Computed values

With RPBE ΔSCF on r2SCAN+rVV10 geometries, we obtain for a surface O atom (bonded to 2 Ir, and to Ru of the adsorbate; 0.4 Å above the adsorbate-free surface's top heavy atom) beside the adsorbed product of the step Ru(EtCp)2 → Ru(EtCp)* + EtCp* on Ir(111) with one fcc-bound O atom per four top-layer Ir atoms (2×2 periodicity) (surface coverage 0.98 nm⁻²) (remark: its lab check passed, but had no case like this; the product may have lower forms) a core-level O 1s binding energy (from the Fermi level, calibrated to one measured line) of 529.99 eV. Calculations on a complex of Sc incorporated on the Hf sublattice and Nb incorporated on the Hf sublattice in monoclinic HfO2 (P2_1/c, no. 14) (charge +1, spin 1/2, about C1 symmetry, nucleus: Hf with 7 O at 2.05 to 2.23 Å, 2.23 Å from the atom with the most spin) with DD-PBE0 on HSE06 geometries (remark: the isotropic part lacks core polarization) yield an isotropic ¹⁷⁷Hf hyperfine coupling a of -15.5 MHz and an axial ¹⁷⁷Hf hyperfine coupling b (A∥ = a + 2b) of -0.59 MHz. With r²SCAN, we obtain for Y diffusing by the vacancy mechanism in hexagonal NbB2 (P6/mmm, no. 191) (on the Nb sublattice, in a pair with one Nb vacancy) a Bader charge of Y (at the transition state) of 1.56 e, a magnetic moment of Y (at the transition state) of 0 μB, a relaxation volume (at the transition state) of 9.4 Å³, a shortest Y-B distance (at the transition state) of 2.47 Å and a shortest Y-Nb distance (at the transition state) of 3.09 Å. With PBEsol (partly with r2SCAN force constants) + T-matrix and Boltzmann transport, we obtain for Se on O's site in bixbyite In2O3 (Ia-3) (charge +4, Se relaxed off the site, like an interstitial beside a vacancy, no free-carrier scattering, 1e20 defects/cm³) (remark: the same calculation in r2SCAN missed its lab check on dopants that give free carriers; the defect's scattering is probably a little low) a mean phonon-defect scattering rate from the force-constant change alone (0.5 THz) of 0.45 ns⁻¹, a mean phonon-defect scattering rate from the force-constant change alone (1 THz) of 9.5 ns⁻¹, a mean phonon-defect scattering rate from the force-constant change alone (1.5 THz) of 100 ns⁻¹, a mean phonon-defect scattering rate from the force-constant change alone (2 THz) of 210 ns⁻¹, a mean phonon-defect scattering rate from the force-constant change alone (3 THz) of 180 ns⁻¹ and a mean phonon-defect scattering rate from the force-constant change alone (4 THz) of 170 ns⁻¹. Calculations on gaseous YCl2(NHMe) (name: dichloro(methylamido)yttrium) with G0W0@ωB97X-D3(BJ)//ωB97X-D3(BJ) (remark: not checked against measurements) yield a binding energy of occupied level 1 (counted from the highest, with levels of like energy grouped) of 9.3 eV, a binding energy of occupied level 2 (counted from the highest, with levels of like energy grouped) of 11.2 eV, a binding energy of occupied level 3 (counted from the highest, with levels of like energy grouped) of 11.4 eV, a binding energy of occupied level 4 (counted from the highest, with levels of like energy grouped) of 11.6 eV, a binding energy of occupied level 5 (counted from the highest, with levels of like energy grouped) of 11.8 eV and a binding energy of occupied level 6 (counted from the highest, with levels of like energy grouped) of 12.1 eV. With HSE, we obtain for Ga on Hf's site next to interstitial H in HfZrO4 (Pc) (polar orthorhombic phase, Hf and Zr in alternate (001) planes, charge +1, spin 1/2, about C1 symmetry, nucleus: Ga with 5 O at 1.92 to 2.01 Å and 1 H at 2.15 Å, part of the defect, 2.5 Å from the atom with the most spin) (remark: a lower, rearranged state exists; the isotropic part lacks core polarization) an isotropic ⁶⁹Ga hyperfine coupling a of -31.0 MHz and an axial ⁶⁹Ga hyperfine coupling b (A∥ = a + 2b) of 0.97 MHz. Calculations on the band of the O-H stretch of weakly hydrogen-bonded OH bonded to Si (the higher in wavenumber of 2 such; 2 modes per cell) at the reacting site before the step O-H* + SiMe3(OEt) → O-SiMe2(OEt)* + CH4 on hydroxylated α-cristobalite SiO2(101) (single silanols, 4.9 OH/nm²) (computational cell 1.6 nm² in area) with rev-vdW-DF2 (remark: not checked against measurements) yield an infrared intensity (per cell, field normal to the surface) of 5.0 km/mol. With DD-r2SCAN, we obtain for a vacancy of O in rutile SnO2 (P42/mnm) (net spin 0 μB at charge +2 and 1 μB at charge +1) a transition level above valence band (+2/+1) of 3.00 eV and a transition level below conduction band (+2/+1) of 0.99 eV.